Computed values

monoclinic Sr2IrIn2 [C2/m] was studied in r2SCAN+SOC (remark: doubtful: it includes the strain energy of another functional's geometry), where its enthalpy of formation equals -0.48 eV per atom. Within HSE06 hybrid DFT, monoclinic Cu3InP2O8 [C2/m] is found to have an enthalpy of formation of -1.64 eV per atom. Within r2SCAN meta-GGA, the (10-10) surface plane of rhombohedral PtAl4Si [R-3m] (4.9 Å thick layer) is found to have a surface energy per unit area of 1.27 J/m². Neutral v_O (next to 1 Nb) in tetragonal VNbMo2O10 [P4mm] (28-atom host supercell) was studied in PBEsol+DMFT, where its largest local d moment surviving at long times in the paramagnet equals 0.580 Bohr magnetons and its maximum equal-time d-shell moment equals 1.596 Bohr magnetons. orthorhombic CoSn4 [Ccce] was studied in HSE06 hybrid DFT (remark: doubtful: it includes the strain energy of another functional's geometry), where its enthalpy of formation equals 0.10 eV per atom. Within HSE06 hybrid DFT, triclinic Mg2MnI3Br3 [P1] is found to have a calculated electronic band gap of 3.95 eV. Within DFT (PBEsol), monoclinic Ba2Ir3RhGa10 [Cm] is found to have an enthalpy of formation of -0.51 eV per atom. tetragonal Hf5Mn4Fe [P4/mmm] was studied in DFT (PBEsol), where its enthalpy of formation equals -0.18 eV per atom. Within PET-OMAD-S (machine-learned potential), monoclinic Al2Nb2C3 [C2/m] is found to have an atomic volume of 11.6 Å³ per atom. monoclinic Si8CGe7 [Pm] was studied in WC, where its near-Fermi-level density of states (DOS, window half-width ≈ 0.4 eV) equals 0.082 states/eV per atom. Cs2AgCoI2Cl4 [C2/m] was studied in HSE06 hybrid DFT, where its calculated electronic band gap equals 1.92 eV. Within optPBE-vdW, monoclinic Nb8Ni3Pt [C2/m] is found to have an atomic volume of 16.1 Å³ per atom.